When Zn2NiSeO6 in R3 (temperature: 300) is calculated with Boltzmann equation in PET-OMat, on a structure that the potential relaxed and DFT didn't, the off-diagonal fraction κ_OD/κ_L at 300 K (phonon Boltzmann transport, MLFF) is 10.58 %, the MLIP-BTE ratio of four-phonon to total scattering for heat-conducting modes at T = 300 K is 10.7 %, the mean free path above which phonons carry half of the heat at 300 K (Boltzmann transport, machine-learned potential) is 22.2 nm, the BTE-calculated a-axis lattice thermal conductivity κ_L at T = 300 K using a machine learning potential (MLP) is 3.93 W/m·K, the lattice thermal conductivity along the b axis at 300 K from the Boltzmann transport equation with a machine-learning potential is 3.93 W/m·K and the lattice thermal conductivity κ_L in the c direction at 300 K from the phonon BTE with a machine learning interatomic potential is 2.66 W/m·K.
We ran DFT (r2SCAN) on magnesium mercury telluride (Mg2HgTe3) in P61 and found that its net magnetic moment μ is 0.00 μ_B/atom.
We ran Boltzmann equation in r²SCAN+rVV10 on K2Na2InAl3Bi4Sb12 in Pm (temperature: 300) and found that its r2SCAN BTE lattice thermal conductivity at 300 K, averaged over x, y and z is 0.86 W/m·K, its minimum over directions of the lattice thermal conductivity κ_l at 300 K from r2SCAN Boltzmann transport is 0.43 W/m·K, its ratio of κ_L in the most conductive direction to that in the least conductive at 300 K (Boltzmann transport, r²SCAN) is 3.95, its mean relative spectral width of the phonon modes at 300 K from Boltzmann transport theory at the r²SCAN level is 2.94 % and its relative coherence contribution to the lattice thermal conductivity at 300 K (BTE, r2SCAN) is 10.72 %.
When Cu2AlBTe4 in I-4 is calculated with DFT (r2SCAN), the calculated density is 5.73 g cm⁻³, the E_compound − E_competing phases is 94 meV/atom and the cohesive energy is 3.47 eV atom⁻¹.
We ran r²SCAN+U on TaVO5 in P4/n and found that its bulk modulus K is 53 GPa.
We ran Boltzmann equation in PET-MAD, on a structure that the potential relaxed and DFT didn't on aluminum bismuth arsenide (Al5BiAs4) in I-4m2 (temperature: 300) and found that its off-diagonal fraction κ_OD/κ_L at 300 K (phonon Boltzmann transport, MLFF) is 0.27 %, its MLIP-BTE ratio of four-phonon to total scattering for heat-conducting modes at T = 300 K is 12.9 %, its mean free path above which phonons carry half of the heat at 300 K (Boltzmann transport, machine-learned potential) is 150.7 nm, its BTE-calculated a-axis lattice thermal conductivity κ_L at T = 300 K using a machine learning potential (MLP) is 31.49 W/m·K, its lattice thermal conductivity along the b axis at 300 K from the Boltzmann transport equation with a machine-learning potential is 31.49 W/m·K and its lattice thermal conductivity κ_L in the c direction at 300 K from the phonon BTE with a machine learning interatomic potential is 15.20 W/m·K.
When CuZn2GaS4 in I-42m (temperature: 300) is calculated with DFT (r2SCAN), the phonon thermal conductivity along the c axis at 300 K from r2SCAN Boltzmann transport calculations is 15.86 W/m·K.
When Ba9Cd4Sb8Te in Pmc21 is calculated with r²SCAN+rVV10, the calculated density is 5.66 g cm⁻³, the E_compound − E_competing phases is 23 meV/atom and the cohesive energy is 3.43 eV atom⁻¹.
We ran r²SCAN+rVV10 on indium selenide (In3Se2) in R-3m and found that its shear modulus of elasticity is 21 GPa and its Young's modulus is 54 GPa.
When Na4Cu2TiSnO8 in P-1 is calculated with HSE06, on the structure from r²SCAN+U, of the electrons alone, at long wavelengths, the optical index n is 1.944 and the birefringence Δn is 0.368.
When AlVO4 in P2/c is calculated with DFT (r2SCAN), the calculated density is 4.32 g cm⁻³, the E_compound − E_competing phases is 63 meV/atom and the cohesive energy is 6.07 eV atom⁻¹.
When the W-Mo-Tc-Al compound WMo2Tc3Al in P42/mmc is calculated with DFT (r2SCAN), the calculated density is 11.09 g cm⁻³, the E_compound − E_competing phases is 123 meV/atom, the cohesive energy is 6.04 eV atom⁻¹ and the electronic density of states at the Fermi level N(E_F) is 0.71 per eV per atom.
We ran r²SCANh on barium zirconium titanium oxide (BaZr2Ti4O13) in C2/m and found that its atomic volume is 13.9 Å³ per atom.
We ran Boltzmann equation in PET-MAD, on a structure that the potential relaxed and DFT didn't on ZnGa4P4S in R3m (temperature: 300, grain: 20) and found that its off-diagonal fraction κ_OD/κ_L at 300 K (phonon Boltzmann transport, MLFF) is 0.60 %, its MLIP-BTE ratio of four-phonon to total scattering for heat-conducting modes at T = 300 K is 11.2 %, its mean free path above which phonons carry half of the heat at 300 K (Boltzmann transport, machine-learned potential) is 451.7 nm, its BTE-calculated a-axis lattice thermal conductivity κ_L at T = 300 K using a machine learning potential (MLP) is 34.30 W/m·K, its lattice thermal conductivity along the b axis at 300 K from the Boltzmann transport equation with a machine-learning potential is 34.30 W/m·K and its lattice thermal conductivity κ_L in the c direction at 300 K from the phonon BTE with a machine learning interatomic potential is 30.11 W/m·K.
When titanium molybdenum gallium hydride (Ti5MoGa2H2) in P4/mmm is calculated with DFT (r2SCAN), the largest atom-resolved magnetic moment is 0.23 μ_B, the saturation magnetisation μ_0M_s is 0.08 T and the abs((N_↑ − N_↓)/(N_↑ + N_↓)) at E_F is 25 %.
When Ru4RhPdAg6Zn3Ge2Si in P4mm is calculated with DFT (PBEsol), the electron-phonon resistivity at 300 K is 9.7 μΩ·cm.
When Sn2As3P in Imm2 is calculated with DFT (r2SCAN), the net magnetic moment μ is 0.00 μ_B/atom.
We ran DFT (r2SCAN) on the (111) surface plane of platinum silicide (PtSi2) in Fm-3m and found that its surface formation energy is 0.85 J m-2.
We ran DFT (r2SCAN) on the Ti-V-W-Zn compound Ti2V2W3Zn in P4mm and found that its net magnetic moment μ is 0.00 μ_B/atom.
When cesium thorium nickel phosphide (Cs2ThNi6P6) in I4/mmm is calculated with DFT (r2SCAN), the calculated density is 6.01 g cm⁻³, the E_compound − E_competing phases is 65 meV/atom, the cohesive energy is 4.42 eV atom⁻¹ and the electronic density of states at the Fermi level N(E_F) is 0.50 per eV per atom.
We ran r²SCAN+rVV10 on mercury cadmium telluride (HgCdTe2) in I-42d (temperature: 300) and found that its lattice thermal conductivity along the most conductive direction at 300 K (BTE, r2SCAN) is 0.64 W/m·K, its lattice contribution to the thermal conductivity at 300 K (directional average, single isotope per element, r2SCAN + BTE) is 0.64 W/m·K, its four-phonon contribution to the total scattering rate of heat-carrying phonons at 300 K (BTE, r2SCAN) is 42.0 %, its mean free path above which phonons carry half of the heat at 300 K (Boltzmann transport, r²SCAN) is 9.3 nm, its κ_lat along the a axis at 300 K from the phonon Boltzmann equation in r2SCAN is 0.63 W/m·K and its lattice thermal conductivity along the b axis at 300 K (BTE, r2SCAN) is 0.63 W/m·K.
We ran DFT (PBEsol) on aluminum boride (Al3B8) in Fmmm and found that its calculated density is 2.86 g cm⁻³, its E_compound − E_competing phases is 71 meV/atom and its electronic density of states at the Fermi level N(E_F) is 0.19 per eV per atom.
When Hf8C4N3 in C2/m is calculated with DFT (r2SCAN), the ΔH_f is -1.42 eV atom⁻¹.
When cubic antiperovskite Sr3BiN (temperature: 300) is calculated with DFT (r2SCAN), the lattice thermal conductivity along the most conductive direction at 300 K (BTE, r2SCAN) is 2.91 W/m·K, the lattice contribution to the thermal conductivity at 300 K (directional average, single isotope per element, r2SCAN + BTE) is 2.91 W/m·K, the four-phonon contribution to the total scattering rate of heat-carrying phonons at 300 K (BTE, r2SCAN) is 15.0 %, the mean free path above which phonons carry half of the heat at 300 K (Boltzmann transport, r²SCAN) is 7.3 nm, the κ_lat along the a axis at 300 K from the phonon Boltzmann equation in r2SCAN is 2.91 W/m·K and the lattice thermal conductivity along the b axis at 300 K (BTE, r2SCAN) is 2.91 W/m·K.
When the (10-17) surface plane of Lu2NiB3C3Bi in R3 (without spin polarization) is calculated with DFT (r2SCAN), the surface formation energy is 1.42 J m-2.
We ran r²SCAN, of the electrons alone, at long wavelengths on LuB3O6 in Cc and found that its birefringence Δn is 0.117 and its optical index n is 1.722.
We ran r²SCAN with independent particles and HSE06's gap, at long wavelengths on sodium niobium oxide (NaNbO2) in P63/mmc and found that its long-wavelength birefringence in the independent-particle approximation is 0.938 and its static refractive index in the independent-particle approximation is 2.70.
When SrCu2O3 in Cmmm is calculated with r²SCAN+U, the calculated density is 5.50 g cm⁻³ and the E_compound − E_competing phases is 10 meV/atom.
When indium tungsten nitride (In2WN4) in Fd-3m (temperature: 300, grain: 20) is calculated with r²SCAN+rVV10, the lattice thermal conductivity along the most conductive direction at 300 K (BTE, r2SCAN) is 22.08 W/m·K, the lattice contribution to the thermal conductivity at 300 K (directional average, single isotope per element, r2SCAN + BTE) is 22.22 W/m·K, the four-phonon contribution to the total scattering rate of heat-carrying phonons at 300 K (BTE, r2SCAN) is 6.5 %, the mean free path above which phonons carry half of the heat at 300 K (Boltzmann transport, r²SCAN) is 152.8 nm, the κ_lat along the a axis at 300 K from the phonon Boltzmann equation in r2SCAN is 22.08 W/m·K and the lattice thermal conductivity along the b axis at 300 K (BTE, r2SCAN) is 22.08 W/m·K.
When the (10-16) surface plane of NiPtS2Cl2 in P-3m1 is calculated with r²SCAN+rVV10, the surface formation energy is 0.57 J m-2.
When magnesium gallium aluminum boride (Mg3Ga2Al2B8) in P-3m1 is calculated with DFT (r2SCAN), the calculated density is 3.67 g cm⁻³, the E_compound − E_competing phases is 40 meV/atom, the cohesive energy is 4.64 eV atom⁻¹ and the electronic density of states at the Fermi level N(E_F) is 0.13 per eV per atom.
When the (110) surface plane of zinc rhenium oxide (Zn2Re2O9) in C2/m is calculated with DFT (r2SCAN), the surface formation energy is 0.17 J m-2.